Calculated properties

Calculations on oxygen interstitial near the heterointerface of an amorphous Al$_2$O$_3$ film on amorphous SiO$_2$ (5.5 Å from interface 2 in a-Al$_2$O$_3$, bonded to 1 O for q = +2 and to 2 Al for q = -2) with TASK (remark: one site in one model; a metastable level in HSE06; includes a wider rearrangement of the stack; the defect moves or rebonds away from this site; not converged with the cell's size; its depth differs with its charge; the same calculation in HSE06 missed its lab check) yield an E(0/-1) − E$_V$, with E$_V$ of amorphous Al$_2$O$_3$ of 1.75 eV.